Relaxed structures from a DFT study of Ni on Ga's site at the perfect screw dislocation in GaAs (F-43m)

They can include metastable forms and reference structures, such as a clean host or a free molecule. Learned potentials proposed many of the starting structures, and made any amorphous part.

The defect in the dipole's cell (As288Ga287Ni, charge -1, net moment 2 μB), relaxed in r2SCAN:
576
Lattice="21.2493 -19.6576 2.0034 20.655 19.6576 -2.0062 0 0 16.0337" pbc="T T T"
Ga 30.107 10.23 -0.968
As 27.777 9.46 -0.751
Ga 13.839 6.897 -0.676
As 13.841 9.35 -0.743
As 25.468 6.178 -0.561
Ga 16.155 10.184 -0.594
Ga 23.125 10.26 -0.564
As 16.15 12.636 -0.554
Ga 25.429 13.557 -0.589
As 18.512 6.124 -0.503
Ga 20.824 6.964 -0.486
As 20.811 9.42 -0.526
As 23.114 12.717 -0.502
Ga 18.457 13.476 -0.468
Ga 18.543 3.672 -0.361
As 18.434 15.929 -0.318
Ga 20.732 16.783 -0.291
Ga 40.721 0.397 0.032
As 20.66 19.233 -0.025
Ga 5.787 0.485 0.113
Ga 30.004 0.527 0.328
Ga 14.122 -2.953 0.38
As 5.688 2.925 0.384
Ga 35.973 3.601 0.439
Ga 27.999 -2.84 0.469
As 33.67 2.726 0.612
Ga 8.003 3.703 0.617
As 11.853 -3.881 0.692
As 8.009 6.168 0.729
As 30.399 -6.94 0.825
Ga 11.81 -6.298 0.773
Ga 31.288 6.948 0.911
As 10.335 9.412 0.976
As 31.291 9.408 0.986
As 9.459 -6.971 1.121
Ga 10.329 6.953 1.058
Ga 32.697 -6.095 1.202
As 28.946 6.236 1.222
Ga 12.664 10.195 1.21
As 12.728 2.788 1.328
Ga 28.963 3.807 1.299
Ga 26.617 10.277 1.295
As 32.581 -3.634 1.424
As 15.018 6.095 1.374
As 17.324 9.381 1.428
As 24.297 9.452 1.424
As 26.616 12.74 1.366
Ga 14.972 13.461 1.434
Ga 7.039 -2.766 1.53
Ga 15.032 3.638 1.52
As 21.993 6.154 1.526
Ga 17.333 6.926 1.477
Ga 24.306 6.995 1.451
Ga 19.636 10.219 1.479
As 19.624 12.673 1.531
Ga 21.932 13.514 1.527
As 4.738 -3.64 1.588
Ga 34.941 -2.947 1.621
As 26.667 2.899 1.577
As 10.712 -0.566 1.659
As 19.714 2.85 1.68
Ga 22.019 3.697 1.665
As 21.896 15.967 1.685
As 34.873 -0.494 1.929
Ga 12.946 0.373 1.916
Ga 26.621 0.429 1.892
As 17.505 -0.452 2.021
As 24.348 -0.401 1.977
Ga 2.281 0.439 2.007
Ga 19.8 0.403 1.967
Ga 37.194 0.363 2.017
As 6.956 -0.33 2.096
As 20.003 -16.809 2.298
Ga 22.305 -15.954 2.31
As 22.199 -3.692 2.281
Ga 17.571 -2.904 2.271
Ga 24.507 -2.843 2.313
As 22.282 -13.5 2.444
As 19.92 -6.989 2.438
Ga 22.231 -6.144 2.438
As 15.269 -3.751 2.401
As 37.161 2.808 2.396
Ga 4.533 3.736 2.406
Ga 17.621 -12.747 2.494
Ga 24.593 -12.659 2.515
As 17.617 -10.287 2.543
As 24.592 -10.202 2.541
Ga 19.931 -9.445 2.49
Ga 15.279 -6.206 2.538
As 29.315 -3.584 2.515
As 15.307 -13.588 2.595
As 26.907 -6.901 2.589
Ga 10.611 -2.912 2.612
Ga 26.905 -9.352 2.67
Ga 29.226 -6.041 2.748
As 9.176 3.017 2.719
Ga 12.965 -9.479 2.762
As 12.968 -7.028 2.774
Ga 32.478 3.627 2.753
As 32.477 6.096 2.842
Ga 30.082 0.553 2.933
Ga 30.112 10.246 3.042
Ga 9.075 0.612 3.066
As 11.523 6.115 3.131
As 33.911 -7.016 3.196
Ga 8.288 -6.1 3.19
Ga 11.524 3.649 3.226
As 30.14 2.976 3.258
Ga 13.841 6.927 3.335
Ga 27.786 7.002 3.277
As 13.83 9.387 3.266
As 27.784 9.461 3.272
As 8.314 -3.629 3.363
Ni 31.467 -2.981 3.438
As 25.47 6.183 3.449
Ga 16.151 10.197 3.414
Ga 23.122 10.252 3.444
Ga 25.425 13.548 3.411
As 18.505 6.113 3.504
Ga 20.818 6.957 3.52
As 20.808 9.413 3.481
As 16.141 12.651 3.452
As 23.112 12.708 3.503
Ga 18.451 13.486 3.543
As 36.21 -3.746 3.581
As 16.219 2.812 3.583
Ga 18.532 3.657 3.648
Ga 25.496 3.726 3.565
Ga 38.508 -2.907 3.702
Ga 3.541 -2.833 3.652
As 23.19 2.886 3.687
As 18.422 15.941 3.693
Ga 20.721 16.79 3.723
As 27.923 -0.335 3.869
As 38.451 -0.454 3.955
As 3.385 -0.393 3.994
As 20.964 -0.424 3.994
Ga 16.266 0.373 3.964
Ga 23.246 0.435 3.963
Ga 40.741 0.401 4.006
As 20.634 19.24 3.999
As 13.937 -0.48 4.067
Ga 33.85 0.336 4.077
Ga 5.652 0.443 4.077
As 23.48 -16.769 4.289
Ga 18.817 -16.004 4.334
As 18.739 -3.726 4.289
Ga 21.041 -2.874 4.256
As 31.678 -0.724 4.309
Ga 18.761 -6.18 4.436
As 25.722 -3.637 4.37
Ga 14.078 -2.925 4.387
Ga 28.051 -2.778 4.39
As 5.71 2.911 4.393
As 18.798 -13.545 4.476
As 25.764 -13.468 4.525
Ga 21.11 -12.698 4.457
As 21.104 -10.241 4.495
Ga 23.419 -9.397 4.528
As 16.452 -7.022 4.527
As 23.412 -6.94 4.467
Ga 25.729 -6.094 4.549
Ga 35.972 3.621 4.465
Ga 14.143 -12.767 4.647
Ga 16.455 -9.477 4.565
Ga 28.077 -12.64 4.694
As 14.144 -10.313 4.715
As 28.082 -10.188 4.696
As 11.744 -3.662 4.678
As 33.671 2.768 4.657
Ga 7.998 3.841 4.676
As 30.419 -6.931 4.818
Ga 11.758 -6.147 4.774
As 7.989 6.263 4.751
Ga 30.406 -9.385 4.92
Ga 31.284 6.934 4.911
As 10.339 9.429 4.981
As 31.288 9.397 4.987
As 9.45 -6.947 5.138
Ga 10.334 6.971 5.062
Ga 32.769 -6.217 5.187
As 32.816 -3.802 5.215
As 28.965 6.153 5.238
Ga 12.664 10.206 5.247
Ga 26.605 10.286 5.3
As 12.721 2.738 5.366
Ga 28.969 3.683 5.351
As 15.013 6.077 5.377
As 17.323 9.377 5.431
As 24.293 9.447 5.433
As 26.599 12.739 5.378
Ga 7.058 -2.809 5.503
Ga 15.029 3.613 5.534
As 21.988 6.155 5.534
Ga 17.329 6.919 5.484
Ga 24.3 6.989 5.46
Ga 19.637 10.217 5.485
As 19.629 12.674 5.534
Ga 14.979 13.453 5.459
Ga 21.94 13.519 5.531
As 4.745 -3.655 5.587
Ga 35.069 -2.963 5.62
As 26.649 2.916 5.586
Ga 9.04 0.56 5.672
As 19.713 2.851 5.684
Ga 22.018 3.701 5.668
As 21.91 15.975 5.686
As 35.143 -0.506 5.944
Ga 19.783 0.4 5.942
Ga 26.758 0.473 5.853
As 17.499 -0.46 5.968
As 6.832 -0.387 6.026
As 24.447 -0.382 5.98
Ga 37.375 0.377 6.026
Ga 12.851 0.332 6.13
Ga 2.273 0.439 6.053
As 20.005 -16.808 6.3
Ga 22.307 -15.959 6.311
As 22.221 -3.681 6.292
Ga 17.562 -2.908 6.264
Ga 24.534 -2.827 6.32
As 22.287 -13.503 6.45
Ga 22.242 -6.136 6.449
As 15.262 -3.76 6.381
As 37.196 2.813 6.396
Ga 4.529 3.733 6.388
Ga 17.625 -12.737 6.506
Ga 24.598 -12.658 6.523
As 24.591 -10.205 6.548
Ga 19.936 -9.437 6.501
As 19.928 -6.98 6.451
Ga 15.276 -6.214 6.532
As 15.313 -13.574 6.616
As 17.622 -10.278 6.556
As 26.907 -6.921 6.593
As 29.249 -3.641 6.565
Ga 12.96 -9.484 6.735
Ga 26.911 -9.376 6.671
As 12.958 -7.028 6.72
As 9.17 2.874 6.65
Ga 29.232 -6.095 6.757
Ga 10.608 -3.013 6.825
Ga 32.435 3.635 6.789
As 31.658 -0.585 6.903
As 32.46 6.103 6.857
Ga 30.106 10.231 7.047
Ga 31.603 -3.013 7.146
As 10.695 -0.587 7.081
As 11.507 6.109 7.132
Ga 8.266 -6.107 7.211
Ga 11.48 3.648 7.2
As 33.909 -6.999 7.258
As 30.126 2.866 7.342
Ga 13.839 6.898 7.337
Ga 27.777 7.012 7.251
As 13.841 9.351 7.267
As 27.777 9.461 7.263
As 8.27 -3.65 7.404
Ga 16.156 10.181 7.423
Ga 25.428 13.557 7.427
As 18.512 6.125 7.513
As 25.468 6.177 7.454
Ga 20.823 6.964 7.531
As 20.811 9.42 7.491
Ga 23.125 10.26 7.452
As 16.154 12.634 7.462
As 23.113 12.717 7.515
As 36.226 -3.756 7.626
As 16.243 2.819 7.599
Ga 25.49 3.721 7.599
Ga 18.461 13.476 7.55
Ga 38.517 -2.907 7.733
Ga 3.558 -2.826 7.653
As 23.181 2.885 7.692
Ga 18.543 3.672 7.655
As 18.442 15.929 7.704
Ga 20.738 16.783 7.73
Ga 33.8 0.319 7.863
Ga 23.236 0.433 7.935
As 38.451 -0.459 8.027
As 3.484 -0.381 8.006
As 20.937 -0.419 7.985
As 27.793 -0.39 7.961
Ga 16.429 0.382 7.967
Ga 40.729 0.402 8.048
As 20.662 19.233 7.992
As 14.187 -0.502 8.054
Ga 5.787 0.485 8.129
As 23.473 -16.767 8.301
Ga 18.835 -15.988 8.341
As 18.726 -3.719 8.292
Ga 21.032 -2.869 8.255
Ga 30.01 0.542 8.321
Ga 18.752 -6.175 8.443
As 25.709 -3.655 8.39
Ga 14.121 -2.953 8.395
As 5.688 2.925 8.4
As 18.809 -13.536 8.483
As 25.765 -13.469 8.536
Ga 21.118 -12.694 8.462
As 21.109 -10.24 8.503
Ga 23.422 -9.399 8.538
As 16.439 -7.014 8.536
As 23.414 -6.945 8.476
Ga 28.03 -2.813 8.463
Ga 35.977 3.606 8.455
Ga 16.445 -9.472 8.574
Ga 25.732 -6.107 8.559
As 33.673 2.731 8.629
Ga 8.003 3.701 8.634
Ga 14.129 -12.75 8.658
Ga 28.072 -12.624 8.738
As 14.124 -10.285 8.723
As 28.079 -10.176 8.723
As 11.852 -3.881 8.708
As 8.009 6.166 8.745
As 30.407 -6.937 8.841
Ga 11.81 -6.297 8.79
Ga 30.412 -9.398 8.938
Ga 31.288 6.952 8.926
As 10.335 9.406 8.993
As 31.291 9.412 9.002
As 9.459 -6.97 9.137
Ga 10.33 6.947 9.075
Ga 32.716 -6.137 9.216
As 28.942 6.251 9.237
Ga 12.667 10.179 9.227
As 32.701 -3.657 9.321
As 12.727 2.788 9.344
Ga 28.956 3.827 9.314
Ga 26.617 10.277 9.311
As 15.017 6.096 9.39
As 17.324 9.379 9.446
As 24.297 9.452 9.44
As 26.616 12.74 9.383
Ga 7.037 -2.767 9.547
Ga 15.031 3.638 9.536
As 21.993 6.154 9.542
Ga 17.333 6.924 9.494
Ga 24.306 6.995 9.467
Ga 19.636 10.217 9.497
Ga 14.979 13.45 9.453
Ga 21.932 13.514 9.545
As 4.737 -3.64 9.606
Ga 35.031 -2.929 9.616
As 26.666 2.903 9.595
As 19.623 12.672 9.55
As 10.711 -0.566 9.675
As 19.713 2.85 9.696
Ga 22.018 3.697 9.681
As 21.896 15.966 9.708
As 34.888 -0.482 9.932
Ga 12.945 0.373 9.932
Ga 26.614 0.432 9.912
As 17.504 -0.451 10.037
As 24.343 -0.398 9.994
Ga 2.282 0.439 10.024
Ga 19.799 0.403 9.982
Ga 37.211 0.371 10.03
As 6.955 -0.331 10.114
As 20.007 -16.805 10.313
Ga 22.309 -15.951 10.326
As 22.199 -3.691 10.295
Ga 17.571 -2.903 10.284
Ga 24.505 -2.839 10.328
As 15.269 -3.751 10.416
As 37.167 2.813 10.411
Ga 4.533 3.733 10.423
As 22.284 -13.497 10.46
Ga 17.623 -12.744 10.51
Ga 24.595 -12.658 10.531
Ga 19.932 -9.444 10.506
As 19.922 -6.987 10.454
Ga 22.233 -6.144 10.454
As 15.309 -13.585 10.612
As 17.619 -10.285 10.559
As 24.594 -10.201 10.558
As 26.913 -6.901 10.612
Ga 15.278 -6.205 10.553
As 29.27 -3.623 10.614
Ga 10.611 -2.913 10.628
Ga 26.908 -9.355 10.688
As 9.175 3.015 10.736
Ga 12.965 -9.477 10.778
As 12.968 -7.027 10.79
Ga 29.247 -6.091 10.789
Ga 32.478 3.631 10.764
Ga 30.032 0.598 10.923
As 32.476 6.099 10.858
Ga 9.075 0.61 11.083
As 11.522 6.112 11.149
Ga 30.112 10.247 11.059
As 33.919 -7.031 11.217
Ga 8.288 -6.1 11.207
Ga 11.524 3.646 11.243
As 30.13 3.005 11.274
Ga 27.783 7.007 11.296
As 13.829 9.384 11.287
As 27.784 9.464 11.29
As 8.314 -3.629 11.38
Ga 31.569 -2.915 11.388
Ga 13.841 6.924 11.353
Ga 16.15 10.193 11.433
Ga 25.426 13.547 11.428
As 18.505 6.112 11.521
As 25.469 6.185 11.466
Ga 20.818 6.956 11.537
As 20.809 9.411 11.498
Ga 23.123 10.251 11.461
As 16.139 12.647 11.474
As 23.113 12.707 11.52
As 36.218 -3.755 11.603
As 16.219 2.813 11.6
Ga 25.493 3.728 11.583
Ga 18.449 13.484 11.562
Ga 38.516 -2.908 11.725
Ga 3.54 -2.834 11.672
As 23.188 2.887 11.704
Ga 18.532 3.657 11.665
As 18.412 15.938 11.721
Ga 20.715 16.789 11.745
As 27.911 -0.337 11.894
As 38.452 -0.455 11.973
As 3.385 -0.394 12.012
As 20.961 -0.423 12.01
Ga 16.266 0.373 11.98
Ga 23.242 0.437 11.982
Ga 40.743 0.4 12.024
As 20.631 19.238 12.018
As 13.937 -0.48 12.083
Ga 5.651 0.441 12.095
Ga 33.894 0.359 12.085
As 23.48 -16.77 12.306
Ga 18.822 -16.001 12.349
As 18.734 -3.726 12.303
Ga 21.035 -2.873 12.269
As 31.66 -0.573 12.348
As 25.692 -3.638 12.395
Ga 14.078 -2.925 12.403
As 5.708 2.909 12.411
As 18.799 -13.543 12.493
As 25.761 -13.472 12.542
Ga 21.111 -12.698 12.474
As 21.104 -10.241 12.512
Ga 23.419 -9.398 12.546
As 16.451 -7.022 12.543
As 23.41 -6.941 12.483
Ga 18.759 -6.18 12.452
Ga 28.002 -2.776 12.459
Ga 35.98 3.627 12.48
Ga 16.455 -9.477 12.581
Ga 25.726 -6.096 12.571
Ga 14.143 -12.765 12.662
Ga 28.075 -12.649 12.711
As 14.144 -10.311 12.731
As 28.076 -10.199 12.716
As 11.744 -3.661 12.695
As 33.677 2.779 12.668
Ga 7.996 3.837 12.694
Ga 11.758 -6.147 12.791
As 7.987 6.258 12.77
Ga 30.402 -9.416 12.945
As 30.411 -6.964 12.859
Ga 31.283 6.934 12.928
As 10.336 9.418 13.006
As 31.287 9.398 13.005
Ga 10.333 6.962 13.083
As 9.45 -6.946 13.155
Ga 32.764 -6.295 13.218
As 32.793 -3.884 13.317
As 28.962 6.157 13.258
Ga 12.661 10.195 13.273
Ga 26.605 10.285 13.32
As 12.721 2.738 13.384
Ga 28.962 3.688 13.375
As 15.012 6.076 13.396
As 17.323 9.376 13.449
As 26.6 12.739 13.396
Ga 7.059 -2.809 13.52
Ga 17.329 6.918 13.501
Ga 24.3 6.99 13.478
As 24.293 9.447 13.45
Ga 19.638 10.216 13.501
Ga 14.968 13.45 13.477
Ga 21.939 13.518 13.548
As 4.746 -3.657 13.605
Ga 35.063 -2.965 13.627
As 26.644 2.917 13.605
Ga 15.03 3.612 13.552
As 21.988 6.155 13.551
As 19.628 12.673 13.551
Ga 9.04 0.559 13.69
As 19.712 2.85 13.702
Ga 22.017 3.701 13.686
As 21.91 15.974 13.703
Ga 26.752 0.474 13.885
As 17.499 -0.46 13.985
As 35.133 -0.513 13.964
As 6.832 -0.388 14.044
As 24.44 -0.382 13.998
Ga 19.783 0.4 13.96
Ga 37.372 0.37 14.044
Ga 12.851 0.332 14.147
Ga 2.271 0.438 14.071
As 20.005 -16.81 14.317
Ga 22.306 -15.96 14.329
As 22.201 -3.683 14.307
Ga 17.561 -2.908 14.281
Ga 24.504 -2.827 14.341
As 15.261 -3.76 14.398
As 37.192 2.807 14.412
Ga 4.527 3.731 14.405
As 22.285 -13.505 14.467
Ga 17.627 -12.736 14.522
Ga 24.596 -12.661 14.54
Ga 19.934 -9.439 14.518
As 19.924 -6.982 14.467
Ga 15.275 -6.214 14.549
Ga 22.236 -6.139 14.465
As 15.314 -13.57 14.633
As 17.621 -10.278 14.573
As 24.587 -10.208 14.565
As 26.898 -6.926 14.613
As 29.223 -3.645 14.591
Ga 26.906 -9.381 14.691
As 12.958 -7.028 14.737
As 9.17 2.873 14.668
Ga 12.959 -9.484 14.752
Ga 29.219 -6.1 14.787
Ga 10.609 -3.014 14.842
Ga 32.429 3.631 14.81
As 31.65 -0.619 14.942
As 32.458 6.099 14.873
As 10.696 -0.588 15.099
Ga 8.267 -6.108 15.228
Ga 31.572 -3.05 15.241
Ga 11.48 3.646 15.219
As 11.508 6.108 15.153
As 33.901 -7.014 15.297
Ga 27.778 7.01 15.273
As 8.271 -3.65 15.421
As 30.125 2.847 15.353
As 16.243 2.818 15.617
Ga 25.489 3.722 15.618
As 36.179 -3.76 15.657
Ga 3.558 -2.826 15.67
As 23.18 2.885 15.71
Ga 38.483 -2.913 15.755
Ga 33.795 0.309 15.895
As 38.44 -0.464 16.048
As 3.484 -0.381 16.023
As 20.936 -0.42 16.004
As 27.791 -0.406 15.976
Ga 16.429 0.382 15.985
Ga 23.235 0.433 15.956
As 14.187 -0.503 16.072
As 23.471 -16.769 16.319
As 18.722 -3.72 16.311
Ga 21.026 -2.869 16.277
Ga 18.833 -15.993 16.359
As 25.68 -3.66 16.393
As 18.806 -13.54 16.5
Ga 21.115 -12.698 16.48
As 21.104 -10.244 16.52
As 23.404 -6.951 16.492
Ga 18.75 -6.176 16.461
As 25.762 -13.471 16.554
Ga 16.444 -9.473 16.591
Ga 23.417 -9.403 16.555
As 16.438 -7.015 16.553
Ga 25.717 -6.11 16.576
Ga 14.128 -12.752 16.675
As 14.123 -10.287 16.74
As 28.074 -10.179 16.741
Ga 28.069 -12.626 16.755
Ga 30.406 -9.397 16.957
